With r²SCAN+rVV10, we obtain for Mn$_2$PtSe$_6$ (C2/m) a valence-band hole effective mass at an angle of 26° to c of 0.42 m_0, a b-axis hole mass m$_h$,b of 1.7 m_0 and a hole effective mass at 13° from [101] of 2.0 m_0.
With r²SCAN+rVV10 shifted to the HSE06 gap, we obtain for Ca$_5$MgBr$_{12}$ (C2/m) a refractive index n for 589 nm light polarised normal to (001) of 1.80, an index of refraction along a at a wavelength of 589 nm of 1.83 and a refractive index n$_b$ at 589 nm of 1.83.
With DFT-r2SCAN, we obtain for CoPt$_9$In$_2$ (P4/mmm) a theoretical bandgap energy of 0.00 eV.
Calculations on Ta$_2$RuRh (C2/m) with DFT-r2SCAN yield a V$_{zz}$(Ru) of -3.12 ×10²¹ V/m², a quadrupole asymmetry parameter for ruthenium of 0.87, a Ru quadrupolar coupling magnitude of 34.7 MHz, a frequency of the uppermost Ru NQR line of 9.38 MHz, a V$_{zz}$(Rh) of -5.67 ×10²¹ V/m² and a quadrupole asymmetry parameter for rhodium of 0.05.
Calculations on Cs$_2$KScAt$_6$ (Fm-3m) with r²SCAN+rVV10 yield a V$_{zz}$(Cs) of 0.00 ×10²¹ V/m², a V$_{zz}$(K) of 0.00 ×10²¹ V/m², a V$_{zz}$(Sc) of 0.00 ×10²¹ V/m², a V$_{zz}$(At) of 37.5 ×10²¹ V/m² and a quadrupole asymmetry parameter for astatine of 0.00.
With DFT-r2SCAN, we obtain for CaSc$_2$Pd$_2$ (P4/mbm) a V$_{zz}$(Ca) of 5.04 ×10²¹ V/m², a quadrupole asymmetry parameter for calcium of 0.00, a Ca quadrupolar coupling magnitude of 4.98 MHz, a frequency of the uppermost Ca NQR line of 1.07 MHz, a V$_{zz}$(Sc) of 2.66 ×10²¹ V/m² and a quadrupole asymmetry parameter for scandium of 0.08.
Calculations on Sr$_4$Mg$_3$Ga$_2$ (C2/m) with DFT-r2SCAN yield a width of the energy range where the principal components of Re ε differ in sign of 0.00 eV and an average interband ε₂ between 800 and 2500 nm of 40.
Calculations on Bi3O2(AsO4)2 (P-1) with DFT-r2SCAN yield a valence-band separation E$_{v1}$ − E$_{v2}$ within the VBM spin channel of 0.10 eV.
With r²SCAN shifted to the HSE06 gap, we obtain for CaAl$_2$SiO$_6$ (P2/c) a direct absorption onset at α = 1 μm⁻¹ of 6.90 eV, a theoretical optical absorption onset relative to E$_g$ of 0.30 eV, a direct absorption onset at α = 10 μm⁻¹ of 7.86 eV, a linear absorption coefficient (direct transitions, 589 nm) of 0.00 per μm and an ideal solar cell efficiency η (thickness L = 0.5 μm, direct absorption) of 0.0 %.
With DFT-r2SCAN, we obtain for the 99Ru Mössbauer spectrum of RuZnGe$_4$ (I4/mcm) a Ru IS vs. Ru metal of -0.46 mm/s and a signed quadrupole coupling constant (QCC) of Ru of 0.03 mm/s.
Calculations on ZrTiCuZn (Pma2) with DFT-r2SCAN yield a V$_{zz}$(Zr) of -2.02 ×10²¹ V/m², a quadrupole asymmetry parameter for zirconium of 0.31, a Zr quadrupolar coupling magnitude of 8.60 MHz, a frequency of the uppermost Zr NQR line of 2.53 MHz, a V$_{zz}$(Ti) of 1.37 ×10²¹ V/m² and a quadrupole asymmetry parameter for titanium of 0.03.
With DFT-r2SCAN, we obtain for CaAu3Sb2 (Immm) a width of the energy range where the principal components of Re ε differ in sign of 0.00 eV and an average interband ε₂ between 800 and 2500 nm of 36.
With r²SCAN+rVV10, we obtain for Bi9Sb (Cm) a shear modulus of 16.6 GPa, a Young modulus of 42.9 GPa, a negative ratio of transverse to axial strain of 0.29, a mass per unit volume of 9.47 g cm⁻³, an incompressibility K of 31.7 GPa and a Ranganathan–Ostoja-Starzewski anisotropy index of 2.3.
With r²SCAN+U, we obtain for V$_2$(PO$_4$)$_3$ (P-1) an elastic tensor component C$_{44}$ of 53.4 GPa, an elastic tensor component C$_{55}$ of 46.6 GPa, an elastic tensor component C$_{66}$ of 61.6 GPa, an elastic tensor component C$_{14}$ of -15.8 GPa, an elastic tensor component C$_{15}$ of 10.3 GPa and an elastic tensor component C$_{16}$ of 4.3 GPa.
With r²SCAN+U+rVV10, we obtain for Mn$_2$ZrF$_8$·6H$_2$O (C2/c) a band-gap shift per unit pressure of -94.7 meV/GPa, a theoretical volume deformation potential of the band gap a$_V$ of 4.62 eV, a theoretical volume deformation potential of the minimum direct band gap of 4.68 eV, a d ln μ/d ln V of the magnetic moment μ of 0.02 and an incompressibility K of 48.8 GPa.
With DFT-r2SCAN, we obtain for Ti$_2$NbFe$_5$B$_2$ (P4/mbm) a volume-normalised absorption cross-section of a small spherical particle in water over 400–700 nm of 7.8 μm²/μm³ and a volume-normalised absorption cross-section of a small spherical particle in water over 700–1350 nm of 1.8 μm²/μm³.